Computed values

## Ge₂Ni₄Si₂Ti₃ (Immm, No. 71), (001) in-plane biaxial strain of -2%
SevenNet-0 (machine-learned potential) results
atomic volume: 13.0 Å3/atom

## barium aluminum oxide BaAlO₃ (Pm-3m, No. 221), lattice fixed to that of BaInO₃
DFT-r2SCAN results
average DOS within approximately ±0.2 eV of the Fermi level: 1.126 states/eV per atom
Hill-averaged shear modulus GH: 29.52 GPa
E_Hill: 73.52 GPa
c11: 64.28 GPa
c12: 40.06 GPa
c44: 52.78 GPa

## ScTaPd6 (Cmmm)
DFT-r2SCAN results
atomic volume: 15.4 Å3/atom

## magnesium gallium tin oxide MgGa₂SnO₆ (P-3m1, No. 164)
evGW0@r2SCAN results
calculated lowest direct band-gap energy E_dir: 3.082 eV
median energy of optical transitions: 12.36 eV

## SrBa₃Au₄ intermetallic (P3m1, No. 156)
MS-PBEl results
E_f: -0.65 eV atom⁻¹

## Hf₂MnS₃Se₃ (Cm, No. 8), lattice fixed to that of Ti₂MnSe₃S₃
DFT-PBEsol results
average DOS within approximately ±0.2 eV of the Fermi level: 0.208 states/eV per atom
spin polarisation near the Fermi level: -36.03 %
maximum local spin moment: 2.697 μ_B

## Pb₅S₂SeTe₂ (I4mm, No. 107), (110) in-plane biaxial strain of +0.8%
DFT-PBEsol results
atomic volume: 30.2 Å3/atom

## HfSe2 (Pa-3)
WC results
remark: doubtful: it includes the strain energy of another functional's geometry
E_f: -1.04 eV atom⁻¹